## α-quartz silicon dioxide [P3221, trigonal], defect pair of an interstitial F atom and an interstitial H atom, charge +1, spin 1/2, about C1 symmetry, nucleus: Si with 4 O at 1.60 to 1.81 Å and 1 F at 1.63 Å, 1.81 Å from the atom with the most spin
HSE06 results
remark: HSE06, which gave the structure, may spread the hole too far
N↑ − N↓ in the atom's Voronoi cell: -0.009 electrons
l = 0 projected spin population in the atom's PAW sphere: -0.003 electrons
p contribution to the site's PAW-sphere spin magnetisation: -0.005 electrons
d-orbital spin population in the atom's PAW sphere: -0.003 electrons